First-principles data

r2SCAN run on ZnTe (F-43m) with Cu on 6.25% of the Zn sites (1.1×10²¹ cm⁻³), periodic array of neutral dopants, at the undoped r2SCAN+rVV10 lattice, no spin-orbit coupling (remark: not checked against measurements) finished: free-hole-to-acceptor ratio p/NA = 1
TASK on r2SCAN geometries run on InAlP2 (P-4m2) with Zn on 3.12% of the In sites (3.4×10²⁰ cm⁻³), ordered alloy, periodic array of neutral dopants, at the undoped r2SCAN lattice, no spin-orbit coupling (remark: not checked against measurements) finished: free-hole-to-acceptor ratio p/NA = 1
TASK on r2SCAN geometries run on heavily doped AlSb (F-43m) with 3.12% substitution of Al by Zn ([Zn] = 5.4×10²⁰ cm⁻³), without spin-orbit coupling, r2SCAN+rVV10 cell size and shape kept as before doping, periodically spaced neutral dopants (remark: not checked against measurements) finished: free-hole-to-acceptor ratio p/NA = 1
r2SCAN run on GaSb:C (F-43m, [C] = 1.1×10²¹ cm⁻³, 6.25% of the Sb sublattice), without spin-orbit coupling, r2SCAN+rVV10 cell size and shape kept as before doping, periodically spaced neutral dopants (remark: not checked against measurements) finished: free-hole-to-acceptor ratio p/NA = 1
TASK on r2SCAN geometries run on heavily doped ZnSe (F-43m) with 1.56% substitution of Se by P ([P] = 3.4×10²⁰ cm⁻³), regularly spaced neutral dopants, constrained to the pristine r2SCAN cell, no SO coupling (remark: not checked against measurements) finished: free-hole-to-acceptor ratio p/NA = 1
TASK on r2SCAN geometries run on heavily doped SiGe (F-43m) with 1.56% substitution of Ge by Be ([Be] = 3.7×10²⁰ cm⁻³), chemically ordered alloy, periodic neutral impurities, r2SCAN lattice of the undoped host, spin-orbit coupling neglected (remark: not checked against measurements) finished: free-hole-to-acceptor ratio p/NA = 2
TASK on r2SCAN geometries run on GaAlAs₂:Cd (P-4m2, [Cd] = 6.8×10²⁰ cm⁻³, 6.25% of Ga sites), chemically ordered alloy, periodic neutral impurities, r2SCAN lattice of the undoped host, spin-orbit coupling neglected (remark: not checked against measurements) finished: free-hole-to-acceptor ratio p/NA = 1
HSE06 on r2SCAN geometries run on BAs (F-43m) with Si on 1.56% of the As sites (5.7×10²⁰ cm⁻³), periodic array of neutral dopants, at the undoped r2SCAN lattice, no spin-orbit coupling (remark: not checked against measurements) finished: free-hole-to-acceptor ratio p/NA = 1, calculated Eg (undoped host) = 1.821 eV
TASK on r2SCAN geometries run on Fd-3m silicon host with beryllium impurities at 3.12% occupancy of the Si site (1.5×10²¹ cm⁻³), regularly spaced neutral dopants, constrained to the pristine r2SCAN cell, no SO coupling (remark: not checked against measurements) finished: free-hole-to-acceptor ratio p/NA = 2
r2SCAN run on heavily doped CdTe (F-43m) with 1.56% substitution of Te by As ([As] = 2.3×10²⁰ cm⁻³), without spin-orbit coupling, r2SCAN+rVV10 cell size and shape kept as before doping, periodically spaced neutral dopants (remark: not checked against measurements) finished: free-hole-to-acceptor ratio p/NA = 1
TASK on r2SCAN geometries run on BAs (F-43m) with Ge on 3.12% of the As sites (1.1×10²¹ cm⁻³), periodic array of neutral dopants, at the undoped r2SCAN lattice, no spin-orbit coupling (remark: not checked against measurements) finished: free-hole-to-acceptor ratio p/NA = 1
TASK on r2SCAN geometries run on heavily doped ZnSe (F-43m) with 3.12% substitution of Se by P ([P] = 6.9×10²⁰ cm⁻³), regularly spaced neutral dopants, constrained to the pristine r2SCAN cell, no SO coupling (remark: not checked against measurements) finished: free-hole-to-acceptor ratio p/NA = 1
r2SCAN on r2SCAN+rVV10 geometries run on 2H-MoSe₂:Hf (P63/mmc, [Hf] = 6.7×10²⁰ cm⁻³, 4.17% of Mo sites), periodically doped bulk layered solid, neutral dopants, cell held at the pristine r2SCAN+rVV10 size and shape, no spin-orbit interaction (remark: not checked against measurements; one dopant per cell can't show mixed charge states) finished: free-hole-to-acceptor ratio p/NA = 2
LAK on r2SCAN geometries run on Ge (Fd-3m) with Mg on 1.56% of the Ge sites (6.8×10²⁰ cm⁻³), periodic array of neutral dopants, at the undoped r2SCAN lattice, no spin-orbit coupling, conduction band edge taken at L (remark: not checked against measurements) finished: free-hole-to-acceptor ratio p/NA = 2